First-principles data

transition-state theory on optB88-vdW//r2SCAN+rVV10 (no better than guessing on published processes) gives the initial uptake of tris(tert-butoxy)(hydroxy)silane with no inhibitor on bare W(110) versus amorphous Si3N4 with 4.3 NH2 and 4.3 NH per nm² (precursor at 10 Pa) (remark: r2SCAN+rVV10 missed its lab check on sticking probabilities; first steps on ideal surfaces, not a film's selectivity; one patch of a glass that a learned potential made; the slab has a lower form; this approach missed its lab check on selectivity; uptake on Si3N4 may be too low) a base-10 logarithm of the uptake rate on W(110) relative to Si$_3$N$_4$ at 150 °C of 0.0.